Crystal & Space group & Theory & Volume [Å³/atom] \\
\hline
potassium thallium oxide (KTlO$_2$) & P$\bar{3}$m1, No. 164 & SevenNet-0 (machine-learned potential) & 16.6 \\